Calculations on an F atom (in F4S; bonded to S, and to Co of the surface) of reacted SF6 (split into F4S (on Co) and 2 × F (on Co)) on adsorbate-free Co(0001) (surface coverage 1.19 nm⁻²) with r2SCAN on r2SCAN+rVV10 geometries (remark: other products may be lower) yield a Bader charge of F (ground state) of -0.65 e, a Bader charge of F (with the core hole, counting its charge) of -0.02 e and an adsorbate's gain of Bader electrons with the core hole (which overstates the charge transfer) of 0.50.
Calculations on F_{i} migration in NTi2 (space group P4_2/mnm) (highest TS for [001] diffusion, F coordination: 4 Ti + 4 N) with DFT (r2SCAN) yield a Bader charge of F of -0.87 e and a Bader volume of F of 9.1 Å³.
Calculations on an F atom (bonded to Mo; F-Mo 1.84 Å) of intact adsorbed MoF6 on TiN(111), with a full layer of O in the places of the next N, and H on one O in three (coverage 1.08 per nm²) with r2SCAN on r2SCAN+rVV10 geometries (remark: an idealized termination; may be in another magnetic state; a bond of the surface opens) yield a Bader charge of F (ground state) of -0.58 e, a Bader charge of F (with the core hole, counting its charge) of 0.03 e and an adsorbate's gain of Bader electrons with the core hole (which overstates the charge transfer) of 0.92.
With DFT (r2SCAN), we obtain for F substituting for Te at an intrinsic stacking fault (ISF) on (111) in CdTe (space group F-43m) (net charge +1 e) a Bader charge of F (on the site nearest the fault plane) of -0.79 e, a distance from F to its nearest atom (on the site nearest the fault plane) of 2.21 Å, a Bader charge of F (far from the fault) of -0.79 e and a distance from F to its nearest atom (far from the fault) of 2.21 Å.
Calculations on an F atom (bonded to Nb; F-Nb 1.87 Å; one of 2 alike) of gaseous niobium pentafluoride (NbF5) (single molecule in vacuum) with r2SCAN on r2SCAN+rVV10 geometries yield a Bader charge of F (ground state) of -0.63 e and a Bader charge of F (with the core hole, counting its charge) of 0.06 e.
With r2SCAN on r2SCAN+rVV10 geometries, we obtain for a surface F atom (bonded to 3 Y; level with the surface's top heavy atom) of fluorinated (111) surface of cubic bixbyite Y2O3 with 3.1 bridging F atoms per nm² a Bader charge of F (ground state) of -0.86 e and a Bader charge of F (with the core hole, counting its charge) of -0.03 e.
With r2SCAN on r2SCAN+rVV10 geometries, we obtain for an F atom (in F5W; bonded to W, and to Al of the surface; F-W 2.12 Å, F-surface Al 1.83 Å) of reacted WF6 (split into F5W (on Al and Ni) and F (on Al)) on bare NiAl(110) (coverage 1.08 per nm²) (remark: other products may be lower) a Bader charge of F (ground state) of -0.81 e, a Bader charge of F (with the core hole, counting its charge) of -0.09 e and an adsorbate's gain of Bader electrons with the core hole (which overstates the charge transfer) of 0.61.
Calculations on an F atom (bonded to W; F-W 1.86 Å) of intact adsorbed WF6 on hydroxylated monoclinic HfO2 (-111) facet with 2.3 terminal OH and 2.3 μ-OH groups per nm² (surface coverage 0.76 nm⁻²) with r2SCAN on r2SCAN+rVV10 geometries yield a Bader charge of F (ground state) of -0.58 e, a Bader charge of F (with the core hole, counting its charge) of 0.06 e and an adsorbate's gain of Bader electrons with the core hole (which overstates the charge transfer) of 0.32.
Calculations on one F atom captured by the Ti monovacancy in AlTi (space group P4/mmm) (F–Ti coordination number 4, V_Ti rearranged to V_Al + Al_Ti) with DFT (r2SCAN) (remark: run without spin, though r2SCAN would give the crystal moments) yield a Bader charge of F of -0.87 e and a Bader volume of F of 10.5 Å³.
Calculations on an F atom (in F3Si; bonded to Si; one of 2 alike) of reacted SiF4 (split into F3Si (on Ru) and F (on Al and Ru)) on bare RuAl(110) (coverage 1.00 per nm²) with r2SCAN on r2SCAN+rVV10 geometries (remark: other products may be lower) yield a Bader charge of F (ground state) of -0.84 e, a Bader charge of F (with the core hole, counting its charge) of -0.05 e, an adsorbate's gain of Bader electrons with the core hole (which overstates the charge transfer) of 0.67 and a range of the initial-state F 1s shifts over the like atoms (highest less lowest) of 0.11 eV.
Calculations on an F atom (bonded to Si of the surface) of reacted hexafluorobutadiene (split into C4F5 (on Co and Si) and F (on Si)) on clean CoSi2(111) with the surface stacking sequence Si/Co/Si (surface coverage 0.91 nm⁻²) with r2SCAN on r2SCAN+rVV10 geometries (remark: other products may be lower) yield a Bader charge of F (ground state) of -0.85 e, a Bader charge of F (with the core hole, counting its charge) of -0.07 e and an adsorbate's gain of Bader electrons with the core hole (which overstates the charge transfer) of 0.34.
Calculations on an F atom (in F3Si; bonded to Si, and to Al of the surface) of reacted SiF4 (split into F3Si (on Al and N) and F (on Al)) on clean AlN(10-10) slab (surface coverage 1.08 nm⁻²) with r2SCAN on r2SCAN+rVV10 geometries (remark: other products may be lower) yield a Bader charge of F (ground state) of -0.90 e, a Bader charge of F (with the core hole, counting its charge) of -0.09 e and an adsorbate's gain of Bader electrons with the core hole (which overstates the charge transfer) of 0.16.